First-principles data

bare TaN(100) (cubic, distorted), trichloro(cyclopentadienyl)hafnium adsorbed, A = 1.54 nm² per cell by r2SCAN+rVV10 (remark: its electronic state is in doubt; the ideal slab's distortion is peculiar to this cell) => shortest distance from the molecule's Cl to the surface's Ta 2.49 Å, shortest distance from the molecule's Hf to the surface's N 2.31 Å, maximum relative elongation of the molecule's Hf–Cl bonds on adsorption 19 %, sum of the Bader net atomic charges over the adsorbed molecule -0.69 e